Simulation summary

PBEsol predicts that the (010) face of alumotantite (aluminum tantalate) (film thickness 16.9 Å) has an ionization potential of 7.11 eV.
PBEsol predicts that the (010) surface of M'-YTaO4 (space group P2/c) (5.4 Å film) has an ionization potential of 7.70 eV.